{"formula": "IrCuZn4Si2", "sg": "P-6m2", "xc": "DFT (PBEsol)", "mean atomic volume [A^3/atom]": 14.2}
{"formula": "cubic beryllium peroxide", "sg": "Pa-3, cubic", "case": "(001) biaxial strain, ε = +2%", "xc": "HSE06 hybrid DFT", "calculated band-gap energy [eV]": 6.41}